HfZrO4 in Cmmm, No. 65, indium-on-hafnium substitution; HSE (remark: a lower state may be missing; a charge may not be stable; not checked against measurements); 300 K emission peak width (FWHM) for capture of a CBM electron by the 0 charge state 0.75 eV
ScAl7N8 in Cm, No. 8, iron-on-aluminum substitution, chemically ordered alloy, 2a site, 4 N neighbors, mean bond length 1.91 Å; DD-RSH-CAM (remark: this method missed its lab check on levels); 300 K emission peak width (FWHM) for capture of a VBM hole by the -1 charge state 0.63 eV
rutile (TiO2), germanium-on-titanium substitution; DD-RSH-CAM (remark: a charge may not be stable); 300 K emission peak width (FWHM) for capture of a CBM electron by the +1 charge state 0.79 eV
h-BN in P6_3/mmc, No. 194, beryllium-on-boron substitution; HSE (remark: not checked against measurements); 300 K emission peak width (FWHM) for capture of a CBM electron by the 0 charge state 0.53 eV
cubic Y2O3 in Ia-3, No. 206, boron in an interstitial position; DD-RSH-CAM (remark: a lower state may be missing; a charge may not be stable; this method missed its lab check on levels); 300 K emission peak width (FWHM) for capture of a VBM hole by the +2 charge state 0.65 eV
ferroelectric LiNbO3 in R3c, interstitial B; HSE (remark: a lower state may be missing; a less sure level; this method missed its lab check on levels); 300 K emission peak width (FWHM) for capture of a VBM hole by the +2 charge state 0.58 eV
ZnInGaO4 in R3m, No. 160, nitrogen-on-oxygen substitution, at the 3a Wyckoff position with 3 Ga nearest neighbours, average distance 1.91 Å; DD-RSH-CAM (remark: this method missed its lab check on levels); 300 K emission peak width (FWHM) for capture of a VBM hole by the -1 charge state 0.65 eV
CaF2 in Fm-3m, No. 225, ruthenium in an interstitial position; HSE (remark: a lower state may be missing; this method missed its lab check on levels); 300 K emission peak width (FWHM) for capture of a CBM electron by the +2 charge state 0.95 eV
4H-SiC in P63mc, Cu on C's site, on the 2a site with 4 Si neighbours at a mean 1.89 Å; DD-RSH-CAM (remark: a charge may not be stable; this method missed its lab check on levels); 300 K emission peak width (FWHM) for capture of a CBM electron by the +2 charge state 0.46 eV
InP, chromium in an interstitial position; DD-RSH-CAM (remark: a lower state may be missing; a charge may not be stable; this method missed its lab check on levels); 300 K emission peak width (FWHM) for capture of a CBM electron by the +2 charge state 0.26 eV
HfSiO4 in I41/amd, Nb on Hf's site; HSE (remark: this method missed its lab check on levels); 300 K emission peak width (FWHM) for capture of a VBM hole by the 0 charge state 0.70 eV
MgO in Fm-3m, Zr on Mg's site; DD-RSH-CAM; 300 K emission peak width (FWHM) for capture of a VBM hole by the +1 charge state 0.82 eV
ZnSe, titanium-on-zinc substitution; DD-RSH-CAM (remark: this method missed its lab check on levels); 300 K emission peak width (FWHM) for capture of a VBM hole by the 0 charge state 0.31 eV
alpha-Al2O3, palladium-on-aluminum substitution; DD-RSH-CAM; 300 K emission peak width (FWHM) for capture of a CBM electron by the 0 charge state 0.94 eV
o-HfO2 in Pca2_1, No. 29, potassium in an interstitial position; HSE (remark: the carriers may be the host's own; a lower state may be missing; this method missed its lab check on levels); 300 K emission peak width (FWHM) for capture of a VBM hole by the 0 charge state 0.71 eV
monoclinic As2Se3, indium-on-arsenic substitution, Wyckoff position 4e, coordinated by 3 Se at 2.42 Å on average; DD-RSH-CAM (remark: a lower state may be missing; a charge may not be stable); 300 K emission peak width (FWHM) for capture of a VBM hole by the -1 charge state 0.41 eV
rutile SnO2 in P42/mnm, Mn on Sn's site; DD-RSH-CAM (remark: this method missed its lab check on levels); 300 K emission peak width (FWHM) for capture of a VBM hole by the -1 charge state 0.64 eV
GaAl7N8 in Cm, No. 8, tantalum-on-gallium substitution, ordered phase of the alloy; HSE; 300 K emission peak width (FWHM) for capture of a VBM hole by the +1 charge state 0.64 eV
In3AlAs4 in P-43m, Ru on In's site, an ordered alloy; HSE (remark: a lower state may be missing); 300 K emission peak width (FWHM) for capture of a VBM hole by the 0 charge state 0.26 eV
YAG (Y3Al5O12) in Ia-3d, No. 230, ruthenium-on-yttrium substitution; HSE; 300 K emission peak width (FWHM) for capture of a CBM electron by the +1 charge state 0.68 eV
tetragonal BaTiO3 in P4mm, No. 99, molybdenum-on-titanium substitution; DD-RSH-CAM (remark: the perfect host is probably unstable at 0 K); 300 K emission peak width (FWHM) for capture of a VBM hole by the +1 charge state 0.79 eV
zinc-blende GeSi in F-43m, Gd on Si's site; DD-RSH-CAM (remark: not converged with the cell's size; a charge may not be stable; this method missed its lab check on levels); 300 K emission peak width (FWHM) for capture of a CBM electron by the 0 charge state 0.30 eV
bixbyite In2O3 in Ia-3, Mo on In's site, on the 24d site with 6 O neighbours at a mean 2.19 Å; DD-RSH-CAM (remark: a lower state may be missing); 300 K emission peak width (FWHM) for capture of a VBM hole by the +2 charge state 0.69 eV
hexagonal La2O3 in P-3m1, No. 164, chromium-on-lanthanum substitution; DD-RSH-CAM (remark: this method missed its lab check on levels); 300 K emission peak width (FWHM) for capture of a CBM electron by the +1 charge state 0.96 eV